DFT results

We ran PBE on Sc2BGe2 (I4/mmm) and found that its formation energy is -0.09 eV per atom. We ran PBE on YSc (P-6m2) (remark: without LO-TO splitting) and found that its highest zone-center phonon frequency is 187 cm⁻¹.